{"formula": "4H-SiC", "case": "Hf_{C}, 4H structure, Hf relaxed to an interstitial-like position next to the vacant hexagonal carbon site, defect charge +2, excluding scattering by free carriers, mean over crystal directions", "xc": "r2SCAN + T-matrix and Boltzmann transport", "remark": "this method missed its lab check on dopants that give free carriers; the defect's scattering is probably a little low", "phonon thermal conductivity at 300 K and a defect density of 1 × 10¹⁷ cm⁻³ [W/mK]": 421, "κ_lat(300 K) at a defect concentration of 1×10¹⁸ cm⁻³ [W/mK]": 375, "lattice heat conductivity for 1 × 10¹⁹ defects per cubic centimeter at 300 K [W/mK]": 241, "κL at 300 K with 1 × 10²⁰ defects/cm³ [W/mK]": 94.1}